First-principles data

formula	symmetry	method	ΔHf [eV atom⁻¹]
orthorhombic In2AlAg3Zr6	Cmmm	PET-MAD-S 1.6 (machine-learned potential)	-0.2
hexagonal Zn3Ni2IrZr3	P-62m	MACE-MPA-0 (machine-learned potential)	-0.5